crystal	space group	functional	result
Ca2ZrRh3	Cmmm	r²SCAN	Ca 3d projected DOS at the Fermi level (states/eV per Ca atom) 0.21; Zr 4d projected DOS at the Fermi level (states/eV per Zr atom) 0.53; Rh 4d projected DOS at the Fermi level (states/eV per Rh atom) 0.28
monoclinic TlPu(CO₃)₂	C2/c, no. 15	r2SCAN+U	E_form -2.07 eV atom⁻¹
orthorhombic La₂Si	Pnma, no. 62	r²SCAN	La 5d projected DOS at the Fermi level (states/eV per La atom) 0.57; La 4f projected DOS at the Fermi level (states/eV per La atom) 0.068; Si 3p projected DOS at the Fermi level (states/eV per Si atom) 0.17
HfZrTa2Si2	I4mm	r²SCAN	V_zz at the Hf nucleus -18.8 ×10²¹ V/m²; asymmetry parameter η of the Hf EFG tensor 0.00; magnitude of e²qQ/h at the Hf site 1528 MHz; highest pure quadrupole resonance frequency of hafnium 328 MHz; V_zz at the Zr nucleus -7.27 ×10²¹ V/m²; asymmetry parameter η of the Zr EFG tensor 0.00